Simulation summary

Task: estimate the r2SCAN result for Bi2SbTe2S (P-3m1).
Answer: E_form -0.02 eV/atom

Q: What does LDA give for MoReSSe3 (P3m1)?
A: The E_form is -0.50 eV/atom.

Q: What does PBE give for Sn2PbSi5 (Cmm2)?
A: The E_form is 0.24 eV/atom.

Task: estimate the PBEsol result for Ba2SrZr3O9 (Pmm2).
Answer: E_form -3.36 eV/atom

Task: estimate the r2SCAN result for HfSnO4 (Pmmn).
Answer: E_form -2.72 eV/atom

Q: What does PET-MAD-S 1.6 (machine-learned potential) give for Ta3Mo5 (Pmmm)?
A: The E_form is -0.11 eV/atom.

Task: estimate the SevenNet-l3i5 (machine-learned potential) result for Sr2SnNbO6 (P4/mmm).
Answer: E_form -2.46 eV/atom

Q: What does PET-OMat-S (machine-learned potential) give for NiMo2 (I4/mmm)?
A: The E_form is 0.21 eV/atom.

Task: estimate the rev-vdW-DF2 result for Sc3SbTe6 (R3m).
Answer: E_form -0.93 eV/atom

Q: What does PBE give for GeSiO4 (I41md)?
A: The E_form is -2.09 eV/atom.

Q: What does PBE give for CuInSn (I4mm)?
A: The E_form is 0.14 eV/atom.

Task: estimate the LDA result for HfTiO2 (P321) (remark: doubtful: it includes the strain energy of another functional's geometry).
Answer: E_form -3.03 eV/atom

Q: What does PBEsol give for MgCd3Mn4O8 (P3m1) (remark: not the ground state)?
A: The E_form is -1.33 eV/atom.

Q: What does PBEsol give for CuAl2-type Ta2Ni (I4/mcm)?
A: The E_form is -0.24 eV/atom.

Task: estimate the PBEsol result for InGaSbAs (P3m1).
Answer: E_form -0.07 eV/atom

Q: What does PET-OMat-S (machine-learned potential) give for Re2Al (I4/mmm)?
A: The E_form is -0.27 eV/atom.

Q: What does MACE-MPA-0 (machine-learned potential) give for SiSn (Fm-3m)?
A: The E_form is 0.32 eV/atom.

Q: What does rVV10 give for Ge2SSe (P21/c)?
A: The E_form is -0.35 eV/atom.

Task: estimate the optB88-vdW result for Zn4P3 (R-3m) (remark: doubtful: it includes the strain energy of another functional's geometry).
Answer: E_form 0.10 eV/atom

Q: What does r²SCAN+rVV10 give for Tl4TiSnF12 (P-3m1)?
A: The E_form is -2.76 eV/atom.

Q: What does PBE give for SiGe3 (P63mc)?
A: The E_form is 0.03 eV/atom.

Q: What does PET-MAD-S 1.6 (machine-learned potential) give for Ru9Pt (P-6m2)?
A: The E_form is 0.01 eV/atom.

Task: estimate the PBE result for InScN2 (C2/m).
Answer: E_form -0.95 eV/atom

Q: What does PBE give for Ta3Mo3C4Si2 (P-3m1)?
A: The E_form is -0.31 eV/atom.

Q: What does PBE+U give for Ba2SrNi2O6 (I4/mmm)?
A: The E_form is -2.14 eV/atom.

Q: What does PET-OMat-S (machine-learned potential) give for BiTaS4 (P2/m) (remark: doubtful: it includes the strain energy of another functional's geometry)?
A: The E_form is -0.60 eV/atom.

Task: estimate the PBEsol+D3(BJ) result for CuPb2Sn2 (Ccc2) (remark: doubtful: it includes the strain energy of another functional's geometry).
Answer: E_form 0.06 eV/atom

Q: What does PET-OMAD-S (machine-learned potential) give for Cs2CuAlCl6 (P4/mmm)?
A: The E_form is -1.50 eV/atom.

Task: estimate the PBEsol result for Ba2Ag2CS (P-6m2).
Answer: E_form -0.09 eV/atom

Q: What does PBE give for Sn2BiNbO6 (P4/mmm)?
A: The E_form is -1.35 eV/atom.

Q: What does MACE-MPA-0+D3(BJ) (machine-learned potential) give for zirconium silicate (Cmmm)?
A: The E_form is -3.06 eV/atom.
In experiments on ZrSiO4 (phase not stated), the formation enthalpy is -2024 kJ/mol (single crystal, 298.15 K, derived from oxide decomposition equilibrium).

Task: estimate the r²SCAN+D3(BJ) result for La3Ta2N3O4 (I-4m2) (remark: doubtful: it includes the strain energy of another functional's geometry).
Answer: E_form -2.59 eV/atom